Computed values

Calculations on chlorine diffusing interstitially in B₂Zr (space group P6/mmm) (highest saddle point along the three-dimensional migration path, Cl with 2 B in its first coordination shell) with r2SCAN meta-GGA yield a minimum Cl-B distance of 1.67 Å, a d(Cl–nearest ideal B site) of 1.07 Å and a jump length of Cl of 1.13 Å.